DFT results

| Compound | Space group | Case | Functional | Result |
|---|---|---|---|---|
| hexagonal barium bromide | - | +3% uniaxial strain along [1-100] | hybrid DFT (HSE06) | computed E<sub>g</sub> 4.9 eV |
| CMo<sub>2</sub> | P-3m1, #164 | - | mBEEF | atomic volume 12 Å³/atom |
| Ag-Rh-Ni compound Ag<sub>4</sub>RhNi | I422, #97 | - | DFT-PBEsol | density of states N(E) averaged over approximately E<sub>F</sub> ± 0.2 eV 0.659 states/eV per atom; spin polarization near E<sub>F</sub> -24.60 %; elastic stiffness c11 139.5 GPa; elastic stiffness c12 144.2 GPa; elastic stiffness c13 102.6 GPa; elastic stiffness c33 219.8 GPa |
| A15 Mo3Si | Pm-3n | on the lattice of Ti3Si | OFR2 | density of states N(E) averaged over approximately E<sub>F</sub> ± 0.2 eV 0.523 states/eV per atom |